Calculated properties

crystal & system & functional & remark & result \\
\hline
gas-phase dissociation AlMe2(StBu) → AlMe2 + StBu & - & B2GP-PLYP-D3(BJ)//ωB97X-D3(BJ) & not checked against measurements & bond strength (BDE, 0 K) 3.95 eV \\
gaseous THF & name: tetrahydrofuran & ωB97M-V//ωB97X-D3(BJ) & - & ΔE for cation relaxation from the neutral equilibrium structure -0.14 eV \\